Computed values

At the r2SCAN+rVV10 level, the band of the symmetric C-H stretch of CH2 bonded to C and Ir (mixed with the antisymmetric C-H stretch of CH3 bonded to C; one mode per cell) at the reacting site before the step ZnEt* → Zn* + Et* (earlier: ZnEt2 dissociates at its bond to Et) on bare iridium (111) substrate (1.0 nm² cell) (remark: noisy force constants) shows a Cartesian force constant between the bond's two atoms (along the bond) of 29.4 eV/Å².